DFT results

HSE06 hybrid DFT predicts that substitutional S on the O site adjacent to substitutional Sn on the Hf site in monoclinic HfO2 (charge +1, spin 1/2, on the O site with 3 Hf at a mean 2.08 Å, about C1 symmetry, nucleus: Hf with 6 O at 2.03 to 2.23 Å and 1 S at 2.82 Å, 2.82 Å from the atom with the most spin) (remark: this charge is never the stable one; the isotropic part lacks core polarization) has a principal component of A(¹⁷⁷Hf) with the smallest absolute value of 2.90 MHz, an intermediate-magnitude principal value of the ¹⁷⁷Hf hyperfine tensor of 3.17 MHz and a principal component of A(¹⁷⁷Hf) with the largest absolute value of 15.4 MHz.